Task: estimate the PBE result for neutral antisite Ta on the Nb sublattice in TaNbC2 (space group No. 156) (36-atom cell, chemical potentials of the pure elements) (remark: doubtful: it includes the strain energy of another functional's geometry).
Answer: formation energy -0.09 eV

Q: What does PBE give for neutral interstitial O in epsilon-TaN (space group No. 189) (N-rich limit, 36-atom supercell)?
A: The formation energy is -2.03 eV.

Q: What does PBEsol give for a neutral Ge vacancy (site 1 of 5) in Sn2Ge5Si (space group R3m) (32-atom cell, from the pure elements)?
A: The formation energy is -0.06 eV.

Q: What does PBE give for a neutral W vacancy in TaWS2Se2 (space group P3m1) (24-atom cell, from the pure elements) (remark: doubtful: it includes the strain energy of another functional's geometry)?
A: The formation energy is 4.93 eV.

Task: estimate the PBE+D3(BJ) result for a neutral missing As atom (site 2 of 3) in Ga5AlP3As3 (space group No. 6) (24-atom cell, chemical potentials of the pure elements) (remark: doubtful: it includes the strain energy of another functional's geometry).
Answer: formation energy 3.38 eV

Task: estimate the PET-OMAD-S (machine-learned potential) result for a neutral missing Pt atom (site 1 of 5) in Pt5S4Se6 (space group No. 1) (30-atom cell, chemical potentials of the pure elements) (remark: doubtful: it includes the strain energy of another functional's geometry).
Answer: formation energy 3.24 eV

Task: estimate the PBEsol+D3(BJ) result for a neutral missing B atom in cristobalite-type BAsO4 (30-atom cell, chemical potentials of the pure elements) (remark: doubtful: it includes the strain energy of another functional's geometry).
Answer: formation energy 10.06 eV

Task: estimate the PBE result for a neutral missing Ba atom in BaS2 (space group No. 15) (Ba-rich limit, 24-atom supercell) (remark: doubtful).
Answer: formation energy 6.23 eV

Task: estimate the r2SCAN result for neutral antisite Co on the Cu sublattice in stannite Cu2CoSnS4 (32-atom cell, chemical potentials of the pure elements) (remark: doubtful: it includes the strain energy of another functional's geometry).
Answer: formation energy 0.65 eV

Task: estimate the r2SCAN result for a neutral As vacancy (site 2 of 5) in Ga3Al3As5Sb (space group P3m1) (48-atom cell, from the pure elements).
Answer: formation energy 4.35 eV

Task: estimate the optB88-vdW result for a neutral missing Te atom (site 4 of 4) in SnGe4SeTe4 (space group No. 8) (30-atom cell, chemical potentials of the pure elements) (remark: doubtful: it includes the strain energy of another functional's geometry).
Answer: formation energy 2.27 eV

Q: What does PBEsol give for a neutral missing Pt atom in MgAgAs-type TiPtGe (24-atom cell, chemical potentials of the pure elements) (remark: doubtful: it includes the strain energy of another functional's geometry)?
A: The formation energy is 3.65 eV.

Task: estimate the PET-OMAD-S (machine-learned potential) result for a neutral S vacancy (site 2 of 4) in NbW3S8 (space group P-6m2) (36-atom cell, from the pure elements) (remark: doubtful: it includes the strain energy of another functional's geometry).
Answer: formation energy 3.38 eV

Task: estimate the PBE result for a neutral O vacancy (next to 2 Sc) in Ba2ScTaO6 (space group P4/mmm) (30-atom cell, from the pure elements).
Answer: formation energy 5.37 eV

Q: What does BLYP give for a neutral missing Pd atom in Cs2PdCl4 (space group No. 123) (28-atom cell, chemical potentials of the pure elements) (remark: doubtful: it includes the strain energy of another functional's geometry)?
A: The formation energy is 3.33 eV.

Q: What does LDA give for neutral antisite Al on the In sublattice (site 1 of 3) in In3Al3As2Sb4 (space group No. 156) (48-atom cell, chemical potentials of the pure elements) (remark: doubtful: it includes the strain energy of another functional's geometry)?
A: The formation energy is -0.11 eV.